When gray antimony (Sb) is calculated with GGA-PBEsol, the lattice parameter along the a axis is 4.324 Å and the c is 11.03 Å. In the lab, it shows a = 4.307, c = 11.273 Å (rhombohedral, hexagonal axes). We ran GGA-PBEsol on ordered Nb<sub>0.25</sub>Ta<sub>0.75</sub>O<sub>2</sub> (C2/m) and found that its avg. distance from Ta to its 6 NNs is 2.040 Å. When the (010) surface of Sr3P4 (Fdd2) (4.3 Å film) is calculated with HSE06@PBE, the calculated bandgap energy is 2.03 eV. When the (010) facet of ordered AlP<sub>0.75</sub>As<sub>0.25</sub> (Cm) (5.9 Å slab) is calculated with r²SCAN, the conduction band minimum below the vacuum level is 5.04 eV. When the (010) surface of TiTaNbC3 (Imm2) (6.6 Å film) is calculated with r²SCAN (remark: doubtful: it includes the strain energy of another functional's geometry), the surface energy is 1.59 J m-2. When PtPdTe<sub>4</sub> (P2<sub>1</sub>/c) is calculated with PET-OMAD-S (machine-learned potential), the formation energy from the elements is -0.27 eV per atom. We ran r²SCAN on the (010) surface of VWCo2Si2 (Pmc21) (20.4 Å film) (remark: doubtful: it includes the strain energy of another functional's geometry) and found that its surface energy is 3.14 J m-2. We ran PET-OMat-S (machine-learned potential) on the As<sub>N</sub> defect in wurtzite AlN (P6<sub>3</sub>mc) (1-in-18 replacement) and found that its substitutional energy is 5.25 eV. We ran GGA-PBE on the Ge<sub>As</sub> defect in LuAsO<sub>4</sub> (I4<sub>1</sub>/amd) (1-in-8 replacement) (remark: doubtful: it includes the strain energy of another functional's geometry) and found that its substitutional energy is 0.57 eV. We ran LDA on the N<sub>S</sub> defect (site 3 of 5) in ordered Cd<sub>0.8</sub>Hg<sub>0.2</sub>S (Cm) (1-in-15 replacement) (remark: doubtful: it includes the strain energy of another functional's geometry) and found that its substitutional energy is 3.27 eV. When yttrium incorporated on the cerium sublattice in tetragonal CeCo2Si2 (I4/mmm) (1 in 5) is calculated with r²SCAN, the density of states within about 0.4 eV of the Fermi energy is 0.939 states/eV per atom. When the (100) facet of Z-phase NbCrN (6.0 Å slab) is calculated with RPBE (remark: doubtful), the electron work function is 3.33 eV. When the (11-20) surface of CoFe (P-6m2) (6.2 Å film) is calculated with MACE-MPA-0 (machine-learned potential), the surface energy is 2.33 J m-2. We ran r2SCAN+D3(BJ) on TaVO<sub>5</sub> (P2/m) (remark: doubtful: it relaxed to a cell whose proportions differ from the given one's by over 8%) and found that its calculated bandgap energy is 1.34 eV. When CuPt-ordered Ga<sub>0.5</sub>Al<sub>0.5</sub>As is calculated with LAK, the calculated largest gap near E<sub>F</sub> is 1.709 eV and the calculated energy separation between the highest filled and lowest empty states is 1.709 eV. We ran GGA-PBE on ordered Al<sub>0.75</sub>Ga<sub>0.25</sub>N (P-43m) and found that its V/N is 10.9 Å³ per atom.